Relaxed structures from a DFT study of a Si dangling bond (backed by two Si and one O) near the interface of HfSiO4 on Si(001)

They can include metastable forms and reference structures, such as a clean host or a free molecule. Learned potentials proposed many of the starting structures, and made any amorphous part.

A reaction's end (ClH5Hf19O88Si123), relaxed in r2SCAN:
236
Lattice="10.8885 0 0 0 10.8885 0 -1.2979 0.0441 32.6726" pbc="T T T"
O 1.194 3.947 0.047
O 9.239 1.439 0.128
O 3.586 6.821 0.058
Si 0.243 5.236 0.439
Si 4.822 5.782 0.428
Si 5.626 10.256 0.432
Si 8.099 2.51 0.623
Si 7.429 8.659 0.606
Si 10.345 0.359 0.675
Si 2.27 2.895 0.73
Si 2.55 7.932 0.719
Si 6.471 1.25 1.748
Si 9.32 4.197 1.714
Si 6.444 6.887 1.779
Si 3.838 9.544 1.836
Si 3.834 4.16 1.887
Si 9.183 9.58 1.863
Si 1.033 1.427 2.029
Si 1.095 6.736 2.045
Si 5.179 2.696 3.132
Si 7.879 5.502 3.07
Si 2.458 0.009 3.209
Si 10.548 8.184 3.203
Si 7.845 0.036 3.258
Si 10.569 2.862 3.269
Si 5.116 8.165 3.263
Si 2.495 5.438 3.367
Si 6.549 4.1 4.475
Si 9.177 6.832 4.546
Si 1.068 9.539 4.546
Si 3.792 1.399 4.557
Si 9.208 1.441 4.575
Si 6.487 9.548 4.601
Si 1.065 4.117 4.666
Si 3.808 6.842 4.674
Si 5.13 0.038 5.939
Si 10.596 0.049 5.885
Si 7.861 2.783 5.93
Si 5.201 5.443 5.916
Si 10.56 5.504 5.94
Si 7.847 8.183 5.942
Si 2.426 2.724 5.959
Si 2.408 8.211 5.962
Si 9.233 9.574 7.249
Si 1.048 1.373 7.306
Si 6.499 1.41 7.278
Si 3.803 4.112 7.271
Si 9.219 4.13 7.309
Si 6.509 6.815 7.319
Si 1.035 6.854 7.298
Si 3.769 9.575 7.318
Si 7.865 0.032 8.612
Si 5.149 2.767 8.64
Si 2.423 5.48 8.613
Si -0.314 8.229 8.634
Si 2.402 0.034 8.681
Si -0.31 2.753 8.658
Si 7.868 5.473 8.69
Si 5.131 8.19 8.664
Si 3.788 1.42 9.989
Si 9.188 1.389 10.003
Si 1.081 4.127 9.99
Si 6.485 4.111 10.038
Si 3.748 6.829 10.018
Si 9.227 6.878 10.002
Si 1.037 9.551 10.03
Si 6.522 9.563 9.998
Si 5.147 0.053 11.323
Si -0.28 5.519 11.316
Si -0.345 0.025 11.355
Si 7.816 2.718 11.393
Si 2.467 2.795 11.357
Si 5.117 5.485 11.385
Si 2.393 8.186 11.394
Si 7.862 8.202 11.39
Si 1.077 1.397 12.61
Si 9.215 4.162 12.606
Si 6.472 6.845 12.743
Si 3.816 9.572 12.67
Si 6.42 1.371 12.796
Si 3.803 4.133 12.803
Si 1.033 6.828 12.777
Si 9.199 9.574 12.771
Si -0.252 2.826 13.865
Si 2.438 0.049 13.964
Si 7.828 5.414 14.027
Si -0.354 8.182 14.135
Si 5.146 8.271 14.108
Si 7.763 10.868 14.139
Si 5.111 2.752 14.233
Si 2.442 5.512 14.151
Si 9.188 1.538 15.125
Si 1.16 9.551 15.347
Si 1.03 4.103 15.375
Si 9.048 6.844 15.42
Si 3.619 1.381 15.508
Si 3.837 6.889 15.502
Si 6.571 4.084 15.566
Si 6.487 9.502 15.673
Si -0.215 0.268 16.284
Si -0.532 5.33 16.567
Si 5.587 5.89 16.694
Si 1.913 2.469 16.828
Si 8.333 2.973 16.783
Si 2.726 8.499 16.829
Si 4.869 10.794 16.831
Si 7.293 7.548 16.897
O 0.658 1.401 17.098
O 9.345 4.205 17.209
O 3.842 9.616 17.537
Cl 9.438 9.989 17.501
O 0.277 6.174 17.689
O 5.33 0.812 18.125
O 8.228 2.053 18.094
H 5.17 5.524 18.07
H 1.787 10.719 18.132
O 2.111 8.099 18.293
O 2.255 2.852 18.362
H 1.311 10.204 18.363
O 7.631 7.517 18.511
Hf 0.596 7.11 19.348
Si 4.813 0.994 19.646
O 3.186 0.662 19.726
O -0.26 0.402 19.912
Hf 8.875 1.68 19.945
O 9.942 8.487 19.895
Hf 3.196 9.41 19.891
O 9.808 5.838 20.041
Hf 1.543 2.106 20.095
O 4.148 7.733 20.128
O -0.105 3.238 20.206
O 7.541 0.362 20.311
O 5.136 2.447 20.253
O 4.391 5.052 20.275
O 1.968 6.178 20.334
Hf 8.248 7.256 20.383
O 1.295 9.127 20.399
O 8.326 3.579 20.469
O 5.237 10.516 20.482
Si -0.197 9.789 20.588
Si 9.7 4.349 20.765
Si 3.529 6.352 20.759
Si 4.302 3.626 21.034
O 2.751 3.205 21.126
O 7.617 8.963 21.29
Si 6.646 10.341 21.456
O 7.064 6.194 21.687
O 1.412 0.956 21.952
O 9.359 1.63 22.118
O 3.189 9.757 22.073
O -0.576 9.871 22.15
O 9.933 4.698 22.34
O 3.619 6.552 22.34
O 9.298 7.335 22.383
O 4.941 3.873 22.531
O 5.755 9.23 22.624
O 6.936 0.556 22.662
Si 2.699 0.281 22.757
O 3.863 1.348 22.94
Si 8.044 1.654 23.129
Hf 7.36 7.988 23.22
Si 9.666 6.015 23.259
Hf 4.144 8.18 23.336
Hf -0.157 0.395 23.364
O 7.368 3.096 23.39
Hf 6.58 5.023 23.366
O 5.748 6.951 23.918
O 2.095 7.99 24.043
O 8.264 5.891 24.109
O 1.886 10.888 24.146
Hf 4.592 2.673 24.226
O 0.07 6.159 24.193
O 8.921 0.987 24.37
O 7.857 9.133 24.678
Si 1.361 6.808 24.896
O 5.691 1.287 25.033
O -0.212 10.023 25.001
O 5.636 4.368 25.192
O 2.466 5.657 25.223
O 4.002 9.199 25.172
O 3.019 3.101 25.344
Hf 1.764 9.417 25.756
Hf 8.872 10.316 25.817
Si 2.538 4.381 26.217
O 0.976 7.661 26.22
Si 5.923 1.085 26.597
Si 4.555 9.252 26.696
O 7.462 0.679 26.934
O 1.075 4.274 26.935
O -1.037 1.172 26.96
O 5.68 8.151 27.074
O 5.082 10.713 27.102
Hf 5.72 4.412 27.235
O 5.629 2.482 27.317
O 1.224 10.61 27.259
O 8.985 9.163 27.42
O 3.595 4.603 27.458
O 3.181 9.082 27.523
O 7.638 4.711 27.745
Si 0.224 0.77 27.832
O 1.146 2.016 28.398
Si 5.814 7.646 28.636
Hf 8.422 1.1 28.692
O 5.197 6.142 28.656
Hf 0.61 4.094 28.783
O 9.581 3.206 28.898
Si 8.481 8.891 28.921
Si 8.66 4.6 28.995
O 7.396 7.675 29.023
O 3.553 0.848 29.057
O -0.91 5.612 29.058
O -0.579 0.307 29.197
O 5.262 3.809 29.54
O 7.85 10.269 29.479
Si 2.326 1.697 29.578
O 1.631 5.717 29.638
O 4.916 8.568 29.592
Hf 3.686 5.047 29.701
Hf 3.357 9.778 29.657
O 7.183 2.077 29.793
O -1.073 8.513 29.828
O 2.42 3.309 29.898
O 1.627 8.771 29.928
O 7.734 4.554 30.337
Si 6.556 3.405 30.431
Hf 0.191 7.022 30.395
O 1.593 0.669 30.608
Hf 0.208 10.104 30.747
O 3.984 5.392 31.588
O 3.854 10.266 31.553
O -0.951 6.113 31.711
H 6.554 8.299 31.91
O 6.105 3.201 31.96
O -1.04 10.804 32.038
O 0.401 8.433 32.059
H 1.676 2.233 32.313

A reaction's end (ClH5Hf19O88Si123), relaxed in r2SCAN:
236
Lattice="10.8885 0 0 0 10.8885 0 -1.2979 0.0441 32.6726" pbc="T T T"
O 9.244 1.436 0.131
O 1.203 3.944 0.051
O 3.592 6.82 0.062
Si 0.25 5.232 0.442
Si 4.827 5.779 0.427
Si 5.629 10.253 0.434
Si 8.104 2.508 0.624
Si 7.433 8.657 0.609
Si 10.349 0.355 0.678
Si 2.278 2.891 0.733
Si 2.552 7.931 0.717
Si 9.326 4.192 1.717
Si 6.478 1.246 1.752
Si 6.451 6.882 1.781
Si 3.842 9.539 1.839
Si 3.843 4.157 1.889
Si 9.188 9.576 1.867
Si 1.039 1.422 2.032
Si 1.101 6.733 2.048
Si 5.187 2.692 3.136
Si 7.886 5.497 3.074
Si 2.463 0.004 3.215
Si 10.555 8.179 3.207
Si 7.852 0.032 3.262
Si 10.576 2.856 3.273
Si 5.122 8.16 3.265
Si 2.502 5.434 3.37
Si 6.557 4.095 4.481
Si 3.801 1.393 4.561
Si 9.217 1.436 4.58
Si 9.186 6.826 4.551
Si 1.075 9.533 4.552
Si 6.495 9.542 4.604
Si 1.075 4.11 4.669
Si 3.817 6.836 4.678
Si 5.139 0.032 5.944
Si 10.604 0.043 5.894
Si 7.87 2.777 5.935
Si 5.21 5.437 5.922
Si 10.571 5.496 5.944
Si 7.856 8.177 5.947
Si 2.435 2.717 5.965
Si 2.417 8.204 5.968
Si 1.062 1.363 7.315
Si 6.509 1.402 7.283
Si 3.813 4.104 7.279
Si 9.23 4.122 7.314
Si 1.047 6.844 7.303
Si 6.52 6.808 7.327
Si 3.78 9.567 7.324
Si 9.239 9.567 7.257
Si 7.87 0.024 8.623
Si 5.159 2.757 8.646
Si 2.437 5.473 8.624
Si -0.303 8.218 8.636
Si 2.417 0.023 8.693
Si -0.298 2.744 8.664
Si 7.88 5.466 8.696
Si 5.141 8.183 8.671
Si 3.805 1.41 10.003
Si 9.202 1.376 10.009
Si 1.092 4.117 9.997
Si 6.497 4.101 10.042
Si 3.766 6.82 10.031
Si 9.24 6.872 10.009
Si 1.051 9.531 10.034
Si 6.524 9.557 10.014
Si -0.266 5.512 11.323
Si 5.154 0.044 11.354
Si 7.829 2.708 11.394
Si 2.478 2.784 11.364
Si 5.14 5.476 11.397
Si 2.404 8.17 11.409
Si 7.874 8.197 11.397
Si -0.332 10.892 11.355
Si 1.085 1.377 12.606
Si 9.223 4.156 12.604
Si 3.805 9.565 12.698
Si 6.453 1.36 12.812
Si 3.816 4.126 12.805
Si 1.052 6.805 12.797
Si 6.496 6.841 12.758
Si 9.214 9.561 12.78
Si -0.249 2.804 13.845
Si 2.416 0.042 14.001
Si 7.861 5.411 14.044
Si -0.344 8.16 14.142
Si 5.155 8.259 14.113
Si 5.127 2.747 14.224
Si 2.457 5.481 14.179
Si 7.807 10.867 14.166
Si 9.239 1.542 15.169
Si 1.053 4.012 15.366
Si 1.131 9.535 15.392
Si 3.653 1.372 15.505
Si 9.113 6.799 15.464
Si 3.85 6.884 15.517
Si 6.573 4.088 15.553
Si 6.509 9.486 15.666
Si -0.204 0.265 16.39
Si -0.455 5.24 16.601
Si 5.606 5.887 16.704
Si 8.303 2.983 16.787
Si 2.747 8.516 16.831
Si 4.896 10.79 16.822
Si 1.964 2.412 16.862
Si 7.322 7.537 16.892
O 9.344 4.185 17.218
O 0.804 1.249 17.251
H -0.129 7.907 17.264
O 3.842 9.644 17.526
H -0.517 8.424 17.649
Cl 9.186 10.265 17.57
O 0.456 5.902 17.768
O 5.349 0.813 18.113
O 8.126 2.123 18.123
H 5.205 5.516 18.084
O 2.14 8.119 18.291
O 2.291 2.907 18.364
O 7.651 7.542 18.505
Hf 0.594 7.111 19.288
O 3.152 0.644 19.642
Si 4.782 1.002 19.613
O -0.277 0.456 19.893
Hf 8.839 1.719 19.945
O 9.953 8.514 19.887
Hf 3.226 9.412 19.909
Hf 1.508 2.089 20.042
O 9.793 5.868 20.014
O 5.089 2.452 20.23
O -0.125 3.254 20.168
O 4.177 7.729 20.152
O 7.509 0.395 20.314
O 4.328 5.049 20.266
O 1.307 9.245 20.306
O 1.941 6.276 20.38
Hf 8.251 7.289 20.385
O 8.314 3.617 20.483
O 5.207 10.538 20.479
Si -0.192 9.834 20.55
Si 9.701 4.378 20.742
Si 3.518 6.367 20.778
Si 4.25 3.62 21.022
O 2.707 3.179 21.113
O 7.607 8.993 21.285
Si 6.626 10.364 21.455
O 7.05 6.223 21.676
O 1.403 0.96 21.933
O 9.34 1.646 22.11
O 3.174 9.757 22.073
O -0.569 9.892 22.117
O 9.957 4.729 22.313
O 3.628 6.543 22.361
O 9.288 7.357 22.379
O 4.917 3.874 22.51
O 5.741 9.243 22.617
Si 2.684 0.29 22.745
O 6.919 0.568 22.668
O 3.857 1.347 22.929
Si 8.029 1.667 23.128
Si 9.661 6.03 23.246
Hf 7.35 8.006 23.214
Hf -0.166 0.405 23.345
Hf 6.561 5.038 23.343
Hf 4.137 8.186 23.339
O 7.346 3.108 23.383
O 5.746 6.967 23.922
O 2.086 7.996 24.038
O 8.254 5.887 24.084
O 1.874 10.901 24.136
Hf 4.586 2.679 24.21
O 0.052 6.177 24.198
O 8.912 1 24.364
O 7.846 9.146 24.676
Si 1.35 6.817 24.894
O 5.683 1.297 25.028
O -0.221 10.03 24.984
O 5.625 4.38 25.178
O 2.452 5.664 25.221
O 3.991 9.208 25.172
O 3.016 3.11 25.332
Hf 1.755 9.428 25.746
Hf 8.868 10.327 25.809
Si 2.533 4.385 26.21
O 0.971 7.673 26.217
Si 5.916 1.095 26.592
Si 4.547 9.262 26.696
O 7.455 0.687 26.93
O 1.071 4.273 26.933
O -1.044 1.178 26.958
O 5.671 8.159 27.071
O 5.076 10.723 27.099
Hf 5.715 4.421 27.22
O 1.215 10.617 27.25
O 5.624 2.492 27.313
O 8.982 9.173 27.414
O 3.591 4.607 27.451
O 3.174 9.092 27.525
O 7.633 4.715 27.738
Si 0.217 0.775 27.83
O 1.141 2.017 28.399
O 5.194 6.144 28.649
Si 5.81 7.649 28.631
Hf 8.415 1.102 28.688
Hf 0.606 4.096 28.78
O 9.575 3.209 28.893
Si 8.477 8.894 28.914
Si 8.654 4.603 28.989
O 7.392 7.678 29.013
O 3.548 0.849 29.059
O -0.916 5.614 29.055
O -0.585 0.308 29.195
O 5.257 3.81 29.543
O 7.845 10.271 29.475
Si 2.321 1.698 29.578
O 1.627 5.719 29.636
O 4.913 8.568 29.591
Hf 3.684 5.047 29.696
Hf 3.354 9.779 29.658
O 7.179 2.078 29.792
O -1.077 8.514 29.824
O 2.416 3.311 29.897
O 1.623 8.772 29.926
O 7.729 4.557 30.332
Si 6.553 3.406 30.43
Hf 0.186 7.021 30.392
O 1.588 0.67 30.608
Hf 0.205 10.103 30.742
O 3.984 5.392 31.585
O 3.853 10.265 31.556
O -0.949 6.107 31.712
H 6.559 8.296 31.913
O 6.109 3.201 31.962
O -1.04 10.799 32.039
O 0.403 8.429 32.057
H 1.686 2.229 32.318

A reaction's end (ClH5Hf19O88Si123), relaxed in r2SCAN:
236
Lattice="10.8885 0 0 0 10.8885 0 -1.2979 0.0441 32.6726" pbc="T T T"
O 9.253 1.425 0.13
O 1.221 3.932 0.051
O 3.604 6.811 0.066
Si 0.265 5.216 0.447
Si 4.838 5.769 0.43
Si 5.641 10.242 0.435
Si 8.114 2.498 0.625
Si 7.445 8.644 0.61
Si 10.356 0.345 0.685
Si 2.294 2.878 0.737
Si 2.562 7.92 0.718
Si 9.343 4.174 1.723
Si 6.495 1.231 1.757
Si 6.467 6.867 1.782
Si 3.857 9.524 1.842
Si 3.859 4.143 1.893
Si 9.201 9.561 1.871
Si 1.055 1.408 2.034
Si 1.118 6.718 2.051
Si 5.205 2.677 3.139
Si 7.903 5.481 3.076
Si 10.572 8.165 3.21
Si 2.481 10.878 3.217
Si 7.869 0.016 3.27
Si 10.594 2.838 3.282
Si 5.139 8.142 3.268
Si 2.52 5.419 3.375
Si 6.58 4.076 4.485
Si 3.822 1.375 4.564
Si 9.241 1.412 4.593
Si 9.206 6.807 4.553
Si 1.098 9.514 4.555
Si 6.515 9.521 4.609
Si 1.096 4.091 4.675
Si 3.839 6.816 4.686
Si 5.16 0.012 5.946
Si 10.633 0.018 5.906
Si 7.892 2.757 5.942
Si 5.235 5.415 5.929
Si 10.591 5.478 5.947
Si 2.461 2.697 5.97
Si 2.439 8.186 5.974
Si 7.878 8.155 5.951
Si 1.095 1.341 7.325
Si 6.533 1.378 7.287
Si 3.841 4.078 7.287
Si 9.257 4.101 7.321
Si 1.069 6.824 7.307
Si 6.549 6.782 7.334
Si 3.806 9.547 7.33
Si 9.27 9.533 7.265
Si 2.459 5.451 8.621
Si 7.907 10.89 8.618
Si -0.266 2.725 8.668
Si 5.186 2.727 8.658
Si 7.91 5.439 8.71
Si -0.281 8.182 8.658
Si 5.172 8.161 8.672
Si 2.45 10.889 8.707
Si 3.843 1.379 10.031
Si 9.237 1.353 10.008
Si 1.127 4.095 10.004
Si 3.787 6.799 10.02
Si 9.273 6.822 10.045
Si 1.072 9.512 10.04
Si 6.572 9.529 10.004
Si 6.531 4.065 10.051
Si 7.874 2.673 11.406
Si 2.502 2.764 11.377
Si 5.157 5.446 11.376
Si -0.231 5.45 11.369
Si 2.428 8.149 11.401
Si 7.907 8.176 11.406
Si -0.301 10.882 11.367
Si 5.225 10.899 11.36
Si 1.107 1.37 12.634
Si 9.275 4.067 12.669
Si 6.503 6.81 12.727
Si 3.852 9.536 12.668
Si 6.531 1.315 12.837
Si 3.852 4.103 12.806
Si 1.089 6.785 12.806
Si 9.248 9.549 12.791
Si 2.503 0.046 13.955
Si -0.236 2.698 13.989
Si 7.875 5.391 13.998
Si -0.29 8.172 14.141
Si 5.158 8.209 14.09
Si 5.189 2.719 14.198
Si 2.489 5.457 14.184
Si 7.872 10.824 14.239
Si 1.244 9.548 15.328
Si 9.347 1.365 15.413
Si 1.084 4.032 15.412
Si 9.111 6.807 15.39
Si 3.71 1.383 15.485
Si 6.641 4.045 15.515
Si 3.879 6.839 15.537
Si 6.487 9.427 15.648
Si 0.05 0.146 16.631
Si -0.468 5.314 16.559
Si 5.625 5.786 16.692
Si 8.363 2.991 16.81
Si 7.296 7.454 16.811
Si 2.768 8.506 16.808
Si 4.903 10.777 16.817
Si 2.091 2.487 16.888
O 9.391 4.219 17.217
O 1.025 1.282 17.374
O 3.85 9.638 17.534
O 0.303 6.214 17.668
H -0.398 10.164 17.725
Cl 7.994 10.35 17.956
O 5.304 0.843 18.1
H 5.256 5.423 18.084
O 8.092 2.246 18.198
O 2.075 8.21 18.265
O 2.403 3.042 18.379
H 7.927 9.054 18.352
O 7.639 7.585 18.456
Hf 0.557 7.224 19.293
O 3.124 0.676 19.627
Si 4.763 1.028 19.608
O 9.876 8.597 19.799
O -0.385 0.517 19.86
Hf 3.175 9.448 19.871
Hf 8.773 1.81 20.015
Hf 1.498 2.132 19.961
O 9.784 5.936 20.013
O -0.14 3.306 20.145
O 4.122 7.759 20.109
O 5.048 2.485 20.222
O 4.283 5.08 20.248
O 1.893 6.302 20.333
O 1.236 9.29 20.284
Hf 8.216 7.312 20.403
O 7.358 0.612 20.468
O 8.309 3.721 20.547
Si -0.265 9.9 20.505
O 5.157 10.555 20.481
Si 9.723 4.446 20.747
Si 3.467 6.4 20.742
Si 4.201 3.651 21.004
O 2.66 3.201 21.1
O 7.546 9.054 21.243
Si 6.556 10.417 21.506
O 7.006 6.273 21.655
O 1.363 0.98 21.886
O 3.124 9.772 22.05
O -0.635 9.935 22.076
O 9.304 1.693 22.153
O -0.879 4.8 22.311
O 3.569 6.583 22.326
O 9.245 7.399 22.353
O 4.874 3.911 22.492
O 5.686 9.265 22.62
Si 2.643 0.319 22.706
O 6.913 0.508 22.803
O 3.829 1.363 22.898
Si 7.994 1.67 23.176
Si 9.637 6.08 23.239
Hf 7.291 8.042 23.201
Hf -0.194 0.425 23.328
Hf 6.514 5.056 23.339
Hf 4.073 8.209 23.324
O 7.271 3.099 23.398
O 5.699 6.983 23.898
O 8.217 5.904 24.043
O 2.046 8.019 24.037
O 1.843 0.044 24.105
Hf 4.563 2.688 24.188
O -0.014 6.257 24.234
O 8.913 1.028 24.398
O 7.831 9.134 24.681
Si 1.315 6.849 24.913
O 5.624 1.305 25.042
O -0.24 10.037 24.963
O 5.603 4.403 25.169
O 2.406 5.682 25.215
O 3.962 9.225 25.17
O 3 3.134 25.311
Hf 1.74 9.462 25.737
Hf 8.856 10.328 25.807
Si 2.512 4.4 26.203
O 0.967 7.71 26.238
Si 5.893 1.101 26.598
Si 4.524 9.269 26.695
O 7.436 0.692 26.921
O 1.056 4.275 26.933
O -1.064 1.182 26.966
O 5.644 8.157 27.059
O 5.067 10.722 27.11
Hf 5.701 4.43 27.216
O 1.202 10.644 27.236
O 5.616 2.502 27.317
O 3.576 4.619 27.439
O 8.98 9.183 27.415
O 3.155 9.109 27.527
O 7.62 4.723 27.732
Si 0.2 0.786 27.837
O 1.125 2.025 28.408
O 5.185 6.144 28.644
Si 5.797 7.651 28.62
Hf 8.398 1.1 28.685
Hf 0.593 4.101 28.782
O 9.562 3.215 28.889
Si 8.469 8.895 28.913
Si 8.64 4.607 28.983
O 7.381 7.68 28.995
O 3.539 0.857 29.058
O -0.928 5.619 29.052
O -0.597 0.309 29.2
O 5.245 3.812 29.546
O 7.83 10.269 29.473
Si 2.312 1.704 29.581
O 1.617 5.722 29.636
O 4.904 8.569 29.584
Hf 3.674 5.05 29.699
Hf 3.349 9.786 29.661
O 7.167 2.081 29.788
O -1.09 8.513 29.827
O 2.407 3.316 29.898
O 1.619 8.776 29.923
O 7.716 4.562 30.326
Si 6.543 3.409 30.431
Hf 0.176 7.019 30.395
O 1.583 0.668 30.607
Hf 0.201 10.099 30.742
O 3.986 5.386 31.584
O 3.858 10.265 31.558
O -0.944 6.092 31.716
H 6.573 8.284 31.914
O 6.115 3.197 31.966
O -1.036 10.785 32.047
O 0.409 8.419 32.057
H 1.706 2.217 32.324

A reaction's end (ClH5Hf19O88Si123), relaxed in r2SCAN:
236
Lattice="10.8885 0 0 0 10.8885 0 -1.2979 0.0441 32.6726" pbc="T T T"
O 1.192 3.942 0.048
O 9.237 1.436 0.127
O 3.584 6.818 0.057
Si 0.244 5.233 0.438
Si 4.821 5.78 0.426
Si 5.626 10.254 0.437
Si 8.098 2.509 0.622
Si 7.426 8.656 0.608
Si 10.344 0.356 0.675
Si 2.268 2.891 0.731
Si 2.549 7.93 0.719
Si 6.471 1.248 1.749
Si 9.319 4.194 1.714
Si 6.442 6.883 1.78
Si 3.836 9.54 1.838
Si 3.833 4.157 1.885
Si 9.182 9.577 1.862
Si 1.03 1.424 2.031
Si 1.095 6.732 2.045
Si 5.177 2.692 3.131
Si 7.876 5.496 3.069
Si 2.454 0.004 3.211
Si 10.546 8.179 3.2
Si 7.844 0.033 3.257
Si 10.566 2.858 3.272
Si 5.114 8.161 3.265
Si 2.494 5.434 3.367
Si 6.546 4.096 4.475
Si 9.177 6.827 4.543
Si 1.063 9.532 4.546
Si 3.791 1.395 4.555
Si 9.206 1.436 4.577
Si 6.486 9.545 4.6
Si 1.065 4.112 4.666
Si 3.806 6.837 4.675
Si 5.128 0.034 5.937
Si 10.592 0.041 5.887
Si 7.857 2.777 5.93
Si 5.199 5.437 5.917
Si 10.558 5.499 5.938
Si 7.847 8.179 5.938
Si 2.425 2.718 5.959
Si 2.403 8.205 5.962
Si 1.049 1.362 7.304
Si 6.493 1.406 7.279
Si 3.8 4.106 7.273
Si 9.217 4.124 7.305
Si 1.031 6.848 7.298
Si 6.511 6.812 7.315
Si 3.766 9.57 7.314
Si 9.227 9.567 7.253
Si 7.856 0.026 8.613
Si -0.311 2.743 8.65
Si 5.144 2.76 8.645
Si 2.419 5.473 8.614
Si -0.318 8.22 8.637
Si 2.402 0.025 8.683
Si 7.867 5.469 8.685
Si 5.13 8.186 8.655
Si 3.783 1.413 9.998
Si 9.187 1.382 9.995
Si 1.078 4.111 9.985
Si 6.482 4.111 10.033
Si 3.752 6.826 10.008
Si 9.225 6.865 10.007
Si 1.038 9.539 10.03
Si 6.505 9.561 10
Si -0.346 0.019 11.345
Si 5.134 0.047 11.342
Si -0.28 5.495 11.315
Si 7.819 2.719 11.379
Si 2.458 2.787 11.366
Si 5.112 5.482 11.382
Si 2.401 8.175 11.39
Si 7.849 8.197 11.379
Si 1.061 1.392 12.619
Si 9.213 4.145 12.613
Si 6.457 6.849 12.741
Si 3.789 9.572 12.694
Si 9.192 9.566 12.744
Si 6.42 1.391 12.785
Si 3.799 4.132 12.804
Si 1.067 6.783 12.761
Si -0.267 2.806 13.892
Si 2.4 0.049 13.996
Si 7.81 5.403 14.009
Si -0.329 8.136 14.076
Si 5.123 8.261 14.118
Si 7.76 10.9 14.133
Si 5.111 2.76 14.223
Si 2.445 5.483 14.183
Si 9.216 1.527 15.208
H 9.142 9.751 15.274
Si 1.033 4.051 15.41
Si 9.07 6.801 15.384
Si 1.109 9.531 15.368
Si 3.63 1.39 15.499
Si 3.818 6.894 15.536
Si 6.562 4.095 15.561
H 9.188 9.108 15.667
Si 6.466 9.511 15.659
Si -0.205 0.245 16.436
Si -0.512 5.325 16.574
Si 5.593 5.902 16.702
Si 8.314 3.01 16.805
Si 2.698 8.543 16.831
Si 4.862 10.804 16.821
Si 1.957 2.431 16.876
Si 7.311 7.552 16.887
O 9.339 4.234 17.231
O 0.811 1.256 17.251
O 3.811 9.658 17.523
O 0.283 6.213 17.674
Cl 9.357 10.218 17.774
O 5.336 0.817 18.113
O 8.166 2.135 18.138
H 5.21 5.526 18.086
O 2.045 8.228 18.299
O 2.292 2.907 18.383
O 7.66 7.529 18.498
Hf 0.59 7.148 19.34
Si 4.789 0.998 19.622
O 3.157 0.641 19.662
O 9.962 8.517 19.927
Hf 3.215 9.415 19.916
O -0.202 0.461 19.971
Hf 8.875 1.707 19.956
O 9.812 5.86 20.034
Hf 1.524 2.089 20.073
O 4.169 7.725 20.07
O 5.103 2.443 20.245
O -0.108 3.254 20.185
O 7.537 0.39 20.325
O 4.373 5.043 20.266
O 1.975 6.215 20.301
Hf 8.256 7.279 20.383
O 1.317 9.179 20.414
O 8.332 3.602 20.497
O 5.225 10.535 20.48
Si -0.169 9.826 20.61
Si 3.539 6.364 20.729
Si 9.713 4.371 20.762
Si 4.273 3.621 21.033
O 2.729 3.188 21.131
O 7.612 8.982 21.284
Si 6.641 10.36 21.458
O 7.065 6.214 21.678
O 1.427 0.972 21.976
O 9.357 1.648 22.128
O 3.201 9.766 22.089
O -0.57 9.893 22.168
O 9.964 4.723 22.334
O 3.625 6.588 22.308
O 9.296 7.352 22.384
O 4.931 3.882 22.523
O 5.753 9.239 22.621
O 6.936 0.559 22.675
Si 2.71 0.292 22.775
O 3.883 1.349 22.946
Si 8.042 1.662 23.138
Hf 7.36 8.001 23.215
Si 9.67 6.03 23.258
Hf 4.147 8.188 23.345
Hf -0.146 0.418 23.378
O 7.351 3.1 23.395
Hf 6.577 5.034 23.351
O 5.749 6.958 23.914
O 8.263 5.891 24.095
O 2.1 7.995 24.052
Hf 4.609 2.68 24.225
O 0.06 6.184 24.209
O 1.9 10.897 24.165
O 8.922 1 24.38
O 7.861 9.139 24.678
Si 1.362 6.816 24.905
O 5.7 1.289 25.038
O -0.205 10.038 25.01
O 5.641 4.384 25.188
O 2.463 5.658 25.219
O 4.008 9.209 25.181
O 3.033 3.106 25.341
Hf 1.771 9.424 25.767
Hf 8.875 10.322 25.819
Si 2.544 4.383 26.214
O 0.986 7.667 26.231
Si 5.928 1.093 26.602
Si 4.563 9.262 26.704
O 7.466 0.685 26.94
O 1.081 4.271 26.934
O -1.032 1.173 26.965
O 5.688 8.161 27.08
O 5.086 10.723 27.112
Hf 5.725 4.423 27.23
O 5.634 2.493 27.316
O 1.227 10.607 27.276
O 8.986 9.167 27.421
O 3.599 4.61 27.456
O 3.188 9.088 27.53
O 7.642 4.717 27.745
Si 0.226 0.771 27.84
O 1.149 2.018 28.403
Si 5.819 7.651 28.641
Hf 8.425 1.103 28.697
O 5.201 6.147 28.655
Hf 0.614 4.096 28.781
O 9.583 3.21 28.898
Si 8.484 8.894 28.923
Si 8.662 4.604 28.996
O 7.4 7.677 29.028
O 3.557 0.851 29.064
O -0.907 5.614 29.058
O -0.578 0.311 29.205
O 5.264 3.814 29.541
O 7.853 10.271 29.482
Si 2.329 1.7 29.583
O 1.634 5.72 29.636
O 4.92 8.571 29.598
Hf 3.689 5.05 29.698
Hf 3.36 9.781 29.661
O 7.184 2.08 29.794
O -1.068 8.516 29.828
O 2.423 3.313 29.9
O 1.631 8.772 29.933
O 7.736 4.557 30.338
Si 6.557 3.408 30.431
Hf 0.194 7.022 30.396
O 1.596 0.671 30.611
Hf 0.212 10.105 30.75
O 3.985 5.393 31.587
O 3.854 10.267 31.558
O -0.949 6.11 31.711
H 6.548 8.295 31.911
O 6.106 3.203 31.96
O -1.038 10.803 32.04
O 0.4 8.432 32.061
H 1.674 2.227 32.316
